First-principles data

r2SCAN+rVV10 run on NbCrSe4S in P2_1/m finished: shear modulus μ = 24.0 GPa, Young modulus = 60.6 GPa, lateral contraction ratio ν = 0.26, crystal density = 5.57 g/cm³, inverse volume compressibility = 37.4 GPa, elastic anisotropy (universal index) = 1.8
r²SCAN run on InPtZr6 in Pm-3 finished: NN Zr–Zr separation = 2.68 angstrom, Zr–Pt nearest-neighbor distance = 3.07 angstrom, Zr–In nearest-neighbor distance = 3.11 angstrom
r²SCAN run on CoYSi2 in Cmcm finished: absorptive part of the interband relative permittivity at 0.5 eV = 41, absorptive part of the interband relative permittivity at 0.75 eV = 32, absorptive part of the interband relative permittivity at 1 eV = 21, absorptive part of the interband relative permittivity at 1.25 eV = 16, absorptive part of the interband relative permittivity at 1.5 eV = 14, absorptive part of the interband relative permittivity at 2 eV = 10
r2SCAN+rVV10 run on UO2At in Cmcm finished: computed lowest direct bandgap = 0.43 eV, computed band gap with SOC = 0.37 eV
r²SCAN run on Ni9CoTi2 in P4/mmm finished: EFG Vzz (Ti) = 0.13 ×10²¹ V/m², η of the EFG at Ti = 0.00, Ti quadrupolar coupling magnitude = 0.749 MHz, highest Ti NQR frequency = 0.160 MHz, EFG Vzz (Co) = -6.00 ×10²¹ V/m², η of the EFG at Co = 0.00
r2SCAN+U+rVV10 run on CuGeO3 in C2/m finished: maximum integrated spin magnetization within an atomic sphere = 0.72 μB
r²SCAN run on Ga2Au2ZrHf in P-6m2 finished: unscreened free-electron (Drude) plasma energy = 2.43 eV, minimum unscreened plasma energy over polarizations = 2.11 eV, lowest bulk plasmon energy = 13.86 eV, percentage of solar radiation absorbed by an opaque slab = 49 %, visible light transmission (VLT) through a 10 nm film = 17 %, spectral width of the indefinite-permittivity range = 0.00 eV
r²SCAN run on Ce2PaO6 in P-3m1 finished: unsigned on-site spin magnetic moment (Ce, w/ SOC) = 0.48 μB, total spin moment M_spin with spin–orbit coupling (SOC) = 0.97 μB per formula unit
r²SCAN run on Hf3AuN2 in P6_3/mmc finished: absorptive part of the interband relative permittivity at 3 eV = 9.2, absorptive part of the interband relative permittivity at 5 eV = 6.0
r²SCAN run on YbYV2O8 in I-4m2 finished: 3d-projected electron count per V site in the occupied bands = 2.9, DOS-weighted average of E − E_VBM over occupied V 3d states = -3.13 eV, 2p-projected electron count per O site in the occupied bands = 4.8, DOS-weighted average of E − E_VBM over occupied O 2p states = -2.06 eV
r2SCAN+rVV10 run on PaSrCs2Se4 in P2/m finished: ΔEf = -1.83 eV atom⁻¹
r2SCAN+rVV10 run on Na5H29I2O24 in P-1 finished: 1s-projected electron count per H site in the occupied bands = 0.4, DOS-weighted average of E − E_VBM over occupied H 1s states = -6.49 eV, 5p-projected electron count per I site in the occupied bands = 1.5, DOS-weighted average of E − E_VBM over occupied I 5p states = -6.25 eV, 2p-projected electron count per O site in the occupied bands = 5.0, DOS-weighted average of E − E_VBM over occupied O 2p states = -2.95 eV
r²SCAN run on Ga8Fe2Pr in Pbam finished: ΔEf = -0.28 eV atom⁻¹
r²SCAN run on AuCu2Ni in Pmmm finished: EFG Vzz (Ni) = -0.45 ×10²¹ V/m², η of the EFG at Ni = 0.87, Ni quadrupolar coupling magnitude = 1.76 MHz, highest Ni NQR frequency = 0.986 MHz, EFG Vzz (Cu) = 0.36 ×10²¹ V/m², η of the EFG at Cu = 0.12
HSE06 run on MoTbO4Cl in C2/m (remark: 4f levels left out) finished: computed lowest direct bandgap = 4.20 eV
r²SCAN run on BiIrSc in F-43m finished: lightness in the CIE L*a*b* color space = 70, CIELAB a* = -4, b* value = 0.00, C* = 4
r²SCAN run on Cu2VZrGe4 in P4mm finished: ΔEf = -0.29 eV atom⁻¹
r²SCAN run on FePS in Pmn2_1 finished: absorption cross section per unit volume of a small sphere in water from 400 to 700 nm = 7.6 μm²/μm³, absorption cross section per unit volume of a small sphere in water from 700 to 1350 nm = 2.9 μm²/μm³
r2SCAN+rVV10 run on C24H20N4 in I-42m finished: mean Bader effective charge QB of C = 0.14 e, mean Bader effective charge QB of H = 0.05 e, mean Bader effective charge QB of N = -1.13 e
r2SCAN+rVV10 run on C10H14Br2Ru in P-1 finished: electron m* at 6° relative to [10−1] = 2.6 m_e, electron m* at 9° relative to [111] = 15 m_e, electron m* at 12° relative to [1−10] = 18 m_e
r2SCAN+U run on PuLiNaCl5 in C2/c finished: mean Bader effective charge QB of Na = 0.91 e, mean Bader effective charge QB of Li = 0.90 e, mean Bader effective charge QB of Pu = 2.08 e, mean Bader effective charge QB of Cl = -0.78 e
r²SCAN run on Cu5O12As2 in P-1 finished: computed band gap Eg = 0.37 eV
r2SCAN shifted to the HSE06 gap run on Cs2CO3 in P21/c finished: long-wavelength refractive index = 1.61, electronic contribution to the dielectric constant = 2.59, RI at 589 nm = 1.62, static electronic birefringence = 0.058, Δn at 589 nm = 0.062, Abbe value = 59
r²SCAN run on Au6PdMg in P-6m2 finished: unscreened free-electron (Drude) plasma energy = 6.50 eV, minimum unscreened plasma energy over polarizations = 6.24 eV, plasmonic FOM (−Re ε/Im ε) at 633 nm = 0.94, percentage of solar radiation absorbed by an opaque slab = 27 %, visible light transmission (VLT) through a 10 nm film = 35 %, spectral width of the indefinite-permittivity range = 0.00 eV